Simulation summary

According to DFT-PBE, GaInN2 [P4/mmm] has a density of 7.598 g/cm³, a mean distance to the nearest neighbour of 2.261 Å, a lattice constant a of 3.205 Å, a lattice constant c of 4.522 Å and a mean distance from the Ga site to its 6 nearest neighbours of 2.265 Å.
At the DFT-PBEsol level, BaF2 [P-62m] shows a density of 5.613 g/cm³, a mean distance to the nearest neighbour of 2.639 Å, a lattice constant a of 6.753 Å, a lattice constant c of 3.940 Å and a mean distance from the F site to its first shell of neighbours of 2.864 Å. In the lab, BaF2 (cubic, Fm-3m) shows a density of 4.83 g/cm³ (298 K).
At the DFT-PBEsol level, AlSc2BN4 [Cm] shows a density of 3.463 g/cm³, a mean distance to the nearest neighbour of 1.761 Å, a lattice constant a of 10.71 Å, a lattice constant b of 3.221 Å, a lattice constant c of 6.013 Å and a β of the conventional cell of 121.8 °.
At the DFT (r2SCAN) level, tetragonal Ruddlesden-Popper Sr3Hf2O7 [I4/mmm] shows a density of 6.891 g/cm³, a mean distance to the nearest neighbour of 2.187 Å, a lattice constant a of 4.108 Å, a lattice constant c of 20.90 Å and a mean distance from the Hf site to its 6 nearest neighbours of 2.061 Å.